the W2Co2BP (010) surface (space group Pmn21) (17.5 Å film) was studied in PW91 (remark: doubtful: it includes the strain energy of another functional's geometry), where its E_surf equals 2.5 J/m².

Within WC, the (11-20) surface of Ga2CO (space group R3m) (6.6 Å film) (remark: doubtful: it includes the strain energy of another functional's geometry) is found to have an E_surf of 1.4 J/m².

the B2 nickel monoaluminide (110) surface (8.0 Å film) was studied in EAM (force field), where its E_surf equals 1.9 J/m².

the NiAg3 (111) surface (space group Pm-3m) (9.0 Å film) was studied in DFT-PBEsol, where its E_surf equals 1.2 J/m².